Calculated properties

With DFT-LDA, we obtain for a (100) slab of Zn₂Ga₂Al₃ (space group No. 12) (t_film = 22.8 Å) (remark: doubtful: it includes the strain energy of another functional's geometry) a surface energy per unit area of 0.93 J m⁻².
With BEEF-vdW, we obtain for FrYO2 (space group P63/mmc) (remark: doubtful: it includes the strain energy of another functional's geometry) a formation enthalpy of -2.63 eV per atom.